Formula  Symmetry  Case  Theory  Result
Li₂AgSc₃S₆(112̄2)  P31m, no. 157  -  r²SCAN  specific surface energy 0.52 J m⁻²
dititanium nitride (Ti₂N)  Fd3̄m, no. 227  (100) surface plane  r²SCAN  E_vac − EF 3.62 eV